First-principles data

## monoclinic Al4PAs3 [C2/m]
DFT (r2SCAN) results
mean atomic volume: 18 Å^3/atom

## tetragonal CuPd3Fe2 [P4/mmm], on the lattice of Fe2Pd3Au
hybrid DFT (HSE06) results
remark: doubtful: the run may have ended in a false, metastable or unconverged electronic or spin state
minimum optical phonon frequency ω_min at the Γ point (imaginary modes negative): -124.3 cm-1